When ZrOs (Pm-3m) (r2SCAN structure) is calculated with r2SCAN + SOC + Boltzmann transport with a constant mean free path (remark: the same calculation in r2SCAN missed its lab check), the effective carrier density derived from the magnitude of the averaged Hall coefficient at 295 K is 1.96 ×10²² cm⁻³ and the Hall mobility at 295 K divided by the mean free path in nm is 1.50 cm²/Vs.
When L21 Ni2CuSb (r2SCAN structure) is calculated with r2SCAN + SOC + Boltzmann transport with a constant mean free path (remark: the same calculation in r2SCAN missed its lab check; the lattice has imaginary phonons at 295 K in one or more functionals), the effective carrier density derived from the magnitude of the averaged Hall coefficient at 295 K is 11.1 ×10²² cm⁻³ and the Hall mobility at 295 K divided by the mean free path in nm is 0.738 cm²/Vs.
When Y3Au2 (P4/mbm) (r2SCAN structure) is calculated with PBEsol + Boltzmann transport with a constant mean free path (remark: the same calculation in r2SCAN missed its lab check), the effective carrier density derived from the magnitude of the averaged Hall coefficient at 295 K is 2.83 ×10²² cm⁻³ and the Hall mobility at 295 K divided by the mean free path in nm is 1.00 cm²/Vs.
When YPt2Si2 (P4/nmm) (r2SCAN structure) is calculated with r2SCAN + Boltzmann transport with a constant mean free path (remark: this method missed its lab check), the effective carrier density derived from the magnitude of the averaged Hall coefficient at 295 K is 6.40 ×10²² cm⁻³ and the Hall mobility at 295 K divided by the mean free path in nm is 0.800 cm²/Vs.
When Zr5Ni4Al (P4/m) (r2SCAN structure) is calculated with HSE06 + Boltzmann transport with a constant mean free path (remark: the same calculation in r2SCAN missed its lab check), the effective carrier density derived from the magnitude of the averaged Hall coefficient at 295 K is 1.29 ×10²² cm⁻³ and the Hall mobility at 295 K divided by the mean free path in nm is 2.07 cm²/Vs.
When γ''-NbNi3 (I4/mmm) (r2SCAN structure) is calculated with r2SCAN + SOC + Boltzmann transport with a constant mean free path (remark: the same calculation in r2SCAN missed its lab check), the effective carrier density derived from the magnitude of the averaged Hall coefficient at 295 K is 6.79 ×10²² cm⁻³ and the Hall mobility at 295 K divided by the mean free path in nm is 0.686 cm²/Vs.
We ran PBEsol + Boltzmann transport with a constant mean free path on cubic perovskite BaNbO3 (Pm-3m) (r2SCAN structure) (remark: the same calculation in r2SCAN missed its lab check) and found that its effective carrier density derived from the magnitude of the averaged Hall coefficient at 295 K is 1.93 ×10²² cm⁻³ and its Hall mobility at 295 K divided by the mean free path in nm is 2.11 cm²/Vs.
When Pb2P3O10 (Cm) (r2SCAN structure, axes c < a < b) is calculated with PBEsol + Boltzmann transport with a constant mean free path (remark: the same calculation in r2SCAN missed its lab check; so anisotropic that a polycrystal's value can lie far from the mean), the effective carrier density derived from the magnitude of the averaged Hall coefficient at 295 K is 1.26 ×10²² cm⁻³ and the Hall mobility at 295 K divided by the mean free path in nm is 1.17 cm²/Vs.
We ran LAK + Boltzmann transport with a constant mean free path on C14 Laves phase KNa2 (r2SCAN structure) (remark: the same calculation in r2SCAN missed its lab check; a lower, magnetic state may exist) and found that its effective carrier density derived from the magnitude of the averaged Hall coefficient at 295 K is 1.91 ×10²² cm⁻³ and its Hall mobility at 295 K divided by the mean free path in nm is 1.41 cm²/Vs.
When LiMgAuSn (F-43m) (r2SCAN structure) is calculated with r2SCAN + Boltzmann transport with a constant mean free path (remark: this method missed its lab check; the lattice has imaginary phonons at 295 K in one or more functionals; the bands' parts of the mean Hall coefficient nearly cancel, so unequal scattering could change even its sign), the effective carrier density derived from the magnitude of the averaged Hall coefficient at 295 K is 2.98 ×10²² cm⁻³ and the Hall mobility at 295 K divided by the mean free path in nm is 0.667 cm²/Vs.
When Li5Sn2 (R-3m) (r2SCAN structure) is calculated with PBEsol + Boltzmann transport with a constant mean free path (remark: the same calculation in r2SCAN missed its lab check), the effective carrier density derived from the magnitude of the averaged Hall coefficient at 295 K is 2.25 ×10²² cm⁻³ and the Hall mobility at 295 K divided by the mean free path in nm is 1.16 cm²/Vs.
We ran HSE06 + Boltzmann transport with a constant mean free path on Sc2Ru12P7 (P-6) (r2SCAN structure) (remark: the same calculation in r2SCAN missed its lab check; so anisotropic that a polycrystal's value can lie far from the mean) and found that its effective carrier density derived from the magnitude of the averaged Hall coefficient at 295 K is 0.801 ×10²² cm⁻³ and its Hall mobility at 295 K divided by the mean free path in nm is 2.54 cm²/Vs.
When Ir2ZnB2 (I4/mmm) (r2SCAN structure) is calculated with r2SCAN + Boltzmann transport with a constant mean free path (remark: this method missed its lab check; the bands' parts of the mean Hall coefficient nearly cancel, so unequal scattering could change even its sign; so anisotropic that a polycrystal's value can lie far from the mean), the effective carrier density derived from the magnitude of the averaged Hall coefficient at 295 K is 0.724 ×10²² cm⁻³ and the Hall mobility at 295 K divided by the mean free path in nm is 2.37 cm²/Vs.
When Hf3Al3C5 (P6_3/mmc) (r2SCAN structure) is calculated with LAK + Boltzmann transport with a constant mean free path (remark: the same calculation in r2SCAN missed its lab check; so anisotropic that a polycrystal's value can lie far from the mean; numerically unsure, as it hardly conducts in one direction), the effective carrier density derived from the magnitude of the averaged Hall coefficient at 295 K is 1.23 ×10²² cm⁻³.
We ran HSE06 + Boltzmann transport with a constant mean free path on BaPtAs2 (Cmcm) (r2SCAN structure, axes c < a < b) (remark: the same calculation in r2SCAN missed its lab check; so anisotropic that a polycrystal's value can lie far from the mean) and found that its effective carrier density derived from the magnitude of the averaged Hall coefficient at 295 K is 2.21 ×10²² cm⁻³ and its Hall mobility at 295 K divided by the mean free path in nm is 1.25 cm²/Vs.
We ran PBEsol + Boltzmann transport with a constant mean free path on CaAu2Ge2 (I4/mmm) (r2SCAN structure) (remark: the same calculation in r2SCAN missed its lab check) and found that its effective carrier density derived from the magnitude of the averaged Hall coefficient at 295 K is 6.68 ×10²² cm⁻³ and its Hall mobility at 295 K divided by the mean free path in nm is 0.660 cm²/Vs.
When tetragonal TaRu (r2SCAN structure) is calculated with LAK + Boltzmann transport with a constant mean free path (remark: the same calculation in r2SCAN missed its lab check; the lattice has imaginary phonons at 295 K in one or more functionals; the mean Hall coefficient's sign depends on the scattering that is assumed), the effective carrier density derived from the magnitude of the averaged Hall coefficient at 295 K is 9.21 ×10²² cm⁻³ and the Hall mobility at 295 K divided by the mean free path in nm is 1.06 cm²/Vs.
When ScAu4 (I4/m) (r2SCAN structure) is calculated with HSE06 + Boltzmann transport with a constant mean free path (remark: the same calculation in r2SCAN missed its lab check), the effective carrier density derived from the magnitude of the averaged Hall coefficient at 295 K is 2.47 ×10²² cm⁻³ and the Hall mobility at 295 K divided by the mean free path in nm is 1.53 cm²/Vs.
When Chevrel-phase YMo6S8 (r2SCAN structure) is calculated with HSE06 + Boltzmann transport with a constant mean free path (remark: the same calculation in r2SCAN missed its lab check; so anisotropic that a polycrystal's value can lie far from the mean), the effective carrier density derived from the magnitude of the averaged Hall coefficient at 295 K is 0.369 ×10²² cm⁻³ and the Hall mobility at 295 K divided by the mean free path in nm is 3.54 cm²/Vs.
When hexagonal YPdAl (P-62m) (r2SCAN structure) is calculated with PBEsol + Boltzmann transport with a constant mean free path (remark: the same calculation in r2SCAN missed its lab check; may not be converged; so anisotropic that a polycrystal's value can lie far from the mean), the effective carrier density derived from the magnitude of the averaged Hall coefficient at 295 K is 9.64 ×10²² cm⁻³ and the Hall mobility at 295 K divided by the mean free path in nm is 0.486 cm²/Vs.
We ran HSE06 + Boltzmann transport with a constant mean free path on Li2Pt (P6/mmm) (r2SCAN structure) (remark: the same calculation in r2SCAN missed its lab check; the lattice has imaginary phonons at 295 K in one or more functionals; so anisotropic that a polycrystal's value can lie far from the mean) and found that its effective carrier density derived from the magnitude of the averaged Hall coefficient at 295 K is 2.44 ×10²² cm⁻³ and its Hall mobility at 295 K divided by the mean free path in nm is 1.92 cm²/Vs.
When Cu2Sb (P4/nmm) (r2SCAN structure) is calculated with r2SCAN + Boltzmann transport with a constant mean free path (remark: this method missed its lab check), the effective carrier density derived from the magnitude of the averaged Hall coefficient at 295 K is 5.10 ×10²² cm⁻³ and the Hall mobility at 295 K divided by the mean free path in nm is 1.05 cm²/Vs.
We ran r2SCAN + SOC + Boltzmann transport with a constant mean free path on D022 Al3Hf (I4/mmm) (r2SCAN structure) (remark: the same calculation in r2SCAN missed its lab check) and found that its effective carrier density derived from the magnitude of the averaged Hall coefficient at 295 K is 2.61 ×10²² cm⁻³ and its Hall mobility at 295 K divided by the mean free path in nm is 1.55 cm²/Vs.
When Ca5Ir (Pnma) (r2SCAN structure, axes c < a < b) is calculated with r2SCAN + Boltzmann transport with a constant mean free path (remark: this method missed its lab check), the effective carrier density derived from the magnitude of the averaged Hall coefficient at 295 K is 0.920 ×10²² cm⁻³ and the Hall mobility at 295 K divided by the mean free path in nm is 2.26 cm²/Vs.
When Pt2Al3 (P-3m1) (r2SCAN structure) is calculated with HSE06 + Boltzmann transport with a constant mean free path (remark: the same calculation in r2SCAN missed its lab check), the effective carrier density derived from the magnitude of the averaged Hall coefficient at 295 K is 1.44 ×10²² cm⁻³ and the Hall mobility at 295 K divided by the mean free path in nm is 2.54 cm²/Vs.
When La5Ru2 (C2/c) (r2SCAN structure, axes b < c < a) is calculated with HSE06 + Boltzmann transport with a constant mean free path (remark: the same calculation in r2SCAN missed its lab check), the effective carrier density derived from the magnitude of the averaged Hall coefficient at 295 K is 3.21 ×10²² cm⁻³ and the Hall mobility at 295 K divided by the mean free path in nm is 0.640 cm²/Vs.
When Ta5As4 (I4/m) (r2SCAN structure) is calculated with LAK + Boltzmann transport with a constant mean free path (remark: the same calculation in r2SCAN missed its lab check; so anisotropic that a polycrystal's value can lie far from the mean), the effective carrier density derived from the magnitude of the averaged Hall coefficient at 295 K is 0.762 ×10²² cm⁻³ and the Hall mobility at 295 K divided by the mean free path in nm is 2.65 cm²/Vs.
We ran r2SCAN + SOC + Boltzmann transport with a constant mean free path on Nb4B3C2 (Cmcm) (r2SCAN structure, axes c < a < b) (remark: the same calculation in r2SCAN missed its lab check; so anisotropic that a polycrystal's value can lie far from the mean) and found that its effective carrier density derived from the magnitude of the averaged Hall coefficient at 295 K is 1.22 ×10²² cm⁻³ and its Hall mobility at 295 K divided by the mean free path in nm is 2.39 cm²/Vs.
We ran r2SCAN + Boltzmann transport with a constant mean free path on LuB12 (Fm-3m) (r2SCAN structure) (remark: this method missed its lab check) and found that its effective carrier density derived from the magnitude of the averaged Hall coefficient at 295 K is 1.34 ×10²² cm⁻³ and its Hall mobility at 295 K divided by the mean free path in nm is 2.53 cm²/Vs.
When Ca4Ni4Ge3 (Cmcm) (r2SCAN structure, axes a < b < c) is calculated with LAK + Boltzmann transport with a constant mean free path (remark: the same calculation in r2SCAN missed its lab check; so anisotropic that a polycrystal's value can lie far from the mean), the effective carrier density derived from the magnitude of the averaged Hall coefficient at 295 K is 0.923 ×10²² cm⁻³ and the Hall mobility at 295 K divided by the mean free path in nm is 3.17 cm²/Vs.
When Y2CdGe2 (P4/mbm) (r2SCAN structure) is calculated with LAK + Boltzmann transport with a constant mean free path (remark: the same calculation in r2SCAN missed its lab check), the effective carrier density derived from the magnitude of the averaged Hall coefficient at 295 K is 1.24 ×10²² cm⁻³ and the Hall mobility at 295 K divided by the mean free path in nm is 1.65 cm²/Vs.
When NiPdAs (P-62m) (r2SCAN structure) is calculated with HSE06 + Boltzmann transport with a constant mean free path (remark: the same calculation in r2SCAN missed its lab check), the effective carrier density derived from the magnitude of the averaged Hall coefficient at 295 K is 20.4 ×10²² cm⁻³ and the Hall mobility at 295 K divided by the mean free path in nm is 0.215 cm²/Vs.